DFT results

| compound | space group | case | functional | remark | result | experimental value |
|---|---|---|---|---|---|---|
| wurtzite OZn | P6$_{3}$mc | point defect V$_{\mathrm{Zn}}$, M$_{tot}$ = 2 μ_B at q = 0, M$_{tot}$ = 1 μ_B at q = -1 | HISS | this method missed its lab check | E(0/-) - E$_{VBM}$ 1.27 eV; E$_{CBM}$ - E(0/-) 2.19 eV | - |
| wurtzite AlN | P6$_{3}$mc | point defect Ge$_{\mathrm{Al}}$ | DD-RSH-CAM | this method missed its lab check | E(+/-) - E$_{VBM}$ 5.43 eV; E$_{CBM}$ - E(+/-) 0.96 eV | - |
| bixbyite In2O3 | Ia-3 | Co on In's site, in its lowest form at each charge | DFT-r2SCAN | not checked against measurements | E(+/0) - E$_{VBM}$ 1.05 eV; pressure coefficient of ε(+1/0) − E$_{V}$ 25 meV/GPa; linear pressure coefficient of E$_{CBM}$ − ε(+1/0) 8 meV/GPa | - |
| α-Al2O3 | R-3c | vanadium (V, which isn't a vacancy) on Al's site | DD-RSH-CAM | less sure for a partly filled d or f shell; the host's gap may be too wide; this method missed its lab check | E(2+/+) - E$_{VBM}$ 1.75 eV; E$_{CBM}$ - E(2+/+) 8.23 eV; E(+/0) - E$_{VBM}$ 3.24 eV; E$_{CBM}$ - E(+/0) 6.74 eV; E(0/-) - E$_{VBM}$ 6.22 eV; E$_{CBM}$ - E(0/-) 3.76 eV | - |
| interstitial Ti inside the layer in free-standing monolayer 1T-HfS2 | - | - | r2SCAN+rVV10 + SOC | a carrier spreads over the cell; the same atoms are lower as another defect; such values missed their lab check | E(+/0) - E$_{VBM}$ 1.36 eV; E$_{CBM}$ - E(+/0) 0.20 eV; (+1/0) transition level referenced to vacuum -5.28 eV | - |
| beta-Si3N4 | P63/m | interstitial Ir, net spin 1 μB at charge +2 and 2 μB at charge +1 | DFT-r2SCAN | this method missed its lab check | E(2+/+) - E$_{VBM}$ 0.93 eV; E$_{CBM}$ - E(2+/+) 4.06 eV | - |
| zircon (O$_{4}$SiZr) | - | point defect V$_{\mathrm{O}}$, charge-state-specific ground-state geometry | DFT-r2SCAN | not checked against measurements | E(0/-) - E$_{VBM}$ 5.04 eV; pressure coefficient of ε(0/-1) − E$_{V}$ 19 meV/GPa; linear pressure coefficient of E$_{CBM}$ − ε(0/-1) 9 meV/GPa | - |
| cubic AlAs | - | point defect Pd$_{\mathrm{i}}$ | DFT-HSE06 | a lower state may be missing; less sure for a partly filled d or f shell; this method missed its lab check | E(+/0) - E$_{VBM}$ 0.24 eV; E$_{CBM}$ - E(+/0) 1.85 eV | - |
| an adatom of O on free-standing monolayer SnS (puckered) | - | - | rev-vdW-DF2 | one charge is never the lowest in HSE06 (negative U); an unsure charge correction; its spin or shape changed in this method; such values missed their lab check | E(-/2-) - E$_{VBM}$ 1.08 eV; E$_{CBM}$ - E(-/2-) 0.42 eV; (-1/-2) transition level referenced to vacuum -3.71 eV | - |
| diamond-cubic Ge | Fd-3m | Ni on Ge's site, net spin 1 μB at charge -1 and 2 μB at charge -2 | DD-r2SCAN | the spin is unsure | E(-/2-) - E$_{VBM}$ 0.39 eV; E$_{CBM}$ - E(-/2-) 0.31 eV | Ge (Fd-3m): defect level above the valence band 0.22 eV (for Ni, double acceptor, first ionisation level), defect level below the conduction band 0.3 eV (for Ni, second acceptor, -/2-, substitutional) |
| diamond cubic Si | - | point defect Ta$_{\mathrm{i}}$ | DD-RSH-CAM | a lower state may be missing; spin-orbit coupling matters here, and is left out; less sure for a partly filled d or f shell; this method missed its lab check | E(0/-) - E$_{VBM}$ 0.95 eV; E$_{CBM}$ - E(0/-) 0.14 eV | Si (Fd-3m): defect level below the conduction band 0.22 eV (for Ta, acceptor, interstitial), defect level below the conduction band 0.22 eV (for Ta, acceptor, probably interstitial) |
| interstitial O in amorphous Ga2O3 | - | at a site where it rests at charge 0 as a peroxide ion, with O bonded to Ga at 1.88 Å, Ga at 2.15 Å, and O bonded to Ga at 1.98 Å, Ga at 2.08 Å | DFT-HSE06 | a learned potential made the glass; not checked against measurements, and a related check on crystals missed; one site in one model | E(0/2-) - E$_{VBM}$ 1.67 eV | - |